Simulation summary

| compound | space group | method | result |
|---|---|---|---|
| Ca3NdTbTe2Se3 | R3m | r2SCAN+rVV10 | width of the transparency window above the lowest plasmon 0.00 eV; width of the hyperbolic energy window 0.52 eV; C* (CIE L*C*h) 6; CIELAB L* 49; CIE a* 3; b* (yellowness/blueness) 5 |
| SrIF5 | Cm | PBE0, of the electrons alone, at long wavelengths | birefringence δ 0.228; n 1.628 |